The (100) surface of Zn3STe2 (space group I-4m2) (6.3 Å thick layer) was studied in GGA-PBE, where its surface formation energy equals 0.28 J/m².
Within r²SCAN+D3(BJ), a nanosheet of CdGeBr6 (space group R3) (number of layers: 3) is found to have an average nearest-neighbor distance ⟨dNN⟩ of 2.532 angstrom, an out-of-plane distance between the outermost atoms of 15.25 angstrom and an average layer-to-layer distance of 6.145 angstrom.
A neutral Mo vacancy (next to 3 Mo, 3 Nb and 2 W) in NbW3Mo3 (space group R3m) (28-atom cell) was studied in GGA-PBEsol, where its density of states within about 0.4 eV of the Fermi energy equals 0.570 states/eV per atom.
LaHg (space group P4/mmm) ((001) biaxial strain, ε∥ = +3%) was studied in GGA-PBEsol, where its density of states within about 0.4 eV of the Fermi energy equals 1.146 states/eV per atom.